Calculated properties

Calculations on TaV₅C₆ in C2/m with PET-OMAD-S (machine-learned potential) yield a formation energy of -0.5 eV per atom.

With HSE06, we obtain for Pd₃PtZnCd in I4/mmm a formation energy of -0.4 eV per atom.

With optB88-vdW, we obtain for a two-dimensional structure of ordered W₀.₂Mo₀.₈S₂ in Cm (1 monolayer) (remark: doubtful: it includes the strain energy of another functional's geometry) a formation energy of -1.0 eV per atom.

With r²SCAN, we obtain for HfZr₃V₃N₇ in R3m a formation energy of -1.5 eV per atom.

Calculations on Ni₂CuTe₂S₄ in Cm with HSE06+D3(BJ) yield a formation energy of -0.2 eV per atom.

Calculations on V₃PtN in C2/m with r²SCAN yield a formation energy of -0.8 eV per atom.

With SevenNet-0 (machine-learned potential), we obtain for GaBN₂ in P3m1 a formation energy of -0.5 eV per atom.

Calculations on AgAuAsPO₄ in Pm with HSE06+D3(BJ) (remark: doubtful: it includes the strain energy of another functional's geometry) yield a formation energy of -0.9 eV per atom.

Calculations on a sheet of PtNb2Te6 in C2/m (1 layer) with BEEF-vdW (remark: doubtful: it includes the strain energy of another functional's geometry) yield a formation energy of -0.3 eV per atom.

Calculations on NbVIr6 in P-6m2 with LDA (remark: doubtful: it includes the strain energy of another functional's geometry) yield a formation energy of -0.6 eV per atom.

With optB88-vdW, we obtain for CuHg₂AlTe₄ in Pmn2₁ (remark: doubtful: it includes the strain energy of another functional's geometry) a formation energy of -0.2 eV per atom.

Calculations on ZrTi₂Te₆ in P3̄1m with rev-vdW-DF2 yield a formation energy of -0.8 eV per atom.

Calculations on ordered GaSe₀.₃₇₅S₀.₆₂₅ in Cm with rev-vdW-DF2 yield a formation energy of -0.7 eV per atom.

Calculations on Mg₂GeO₄ in P3̄m1 with HSE06 yield a formation energy of -2.4 eV per atom.

Calculations on NpPd₂Ge₂ in I4/mmm with LDA yield a formation energy of -0.3 eV per atom.

With PBEsol, we obtain for Sc₆MnZnN₂ in R32 a formation energy of -0.9 eV per atom.

With r²SCAN, we obtain for Ag6SiSO8 in I41/amd a formation energy of -1.1 eV per atom.

With PET-OMAD-S (machine-learned potential), we obtain for ordered WTe₀.₇₅Se₂.₂₅ in P1 (remark: doubtful: it includes the strain energy of another functional's geometry) a formation energy of -0.2 eV per atom.

Calculations on RuIrCuAl in P4mm with PBEsol yield a formation energy of -0.2 eV per atom.

With PET-OMAD-S (machine-learned potential), we obtain for ZrBi in P4/nmm a formation energy of -0.4 eV per atom.

With LDA, we obtain for CaAuCuGe₂ in I4̄m2 (remark: doubtful: it includes the strain energy of another functional's geometry) a formation energy of -0.4 eV per atom.

With PBEsol, we obtain for TiMoAlC in P6₃mc a formation energy of -0.6 eV per atom.

Calculations on Y₄ScSiTe₅ in C2/m with PBEsol yield a formation energy of -1.3 eV per atom.

With HSE06, we obtain for Ba2Pd6CuP in R-3m (remark: doubtful: it includes the strain energy of another functional's geometry) a formation energy of -0.7 eV per atom.

Calculations on Ti₅CuNi₂ in I4/mmm with LDA yield a formation energy of -0.2 eV per atom.

With HSE06, we obtain for Zr₃US₄Se₄ in Pm (remark: doubtful: it includes the strain energy of another functional's geometry) a formation energy of -1.6 eV per atom.

Calculations on ordered InP₀.₅As₀.₅ in Pca2₁ with GAM (remark: doubtful: it includes the strain energy of another functional's geometry) yield a formation energy of 0.1 eV per atom.

With r²SCAN, we obtain for NbVMoAl in Ama2 a formation energy of -0.2 eV per atom.

With r²SCAN, we obtain for Mg2Cd3Se3Te2 in R3m a formation energy of -0.9 eV per atom.

Calculations on NpOS in P4/nmm with PBEsol yield a formation energy of -2.2 eV per atom.

Calculations on a sheet of Hf3ZrS8 in R-3m (1 layer) with LDA (remark: doubtful: it includes the strain energy of another functional's geometry) yield a formation energy of -1.7 eV per atom.

With HSE06, we obtain for BiGaO3 in Pnma a formation energy of -1.4 eV per atom.